Computed values

compound; symmetry; method; E_form [eV per atom]
SrPtO3; Cmcm; DFT-HSE06; -1.6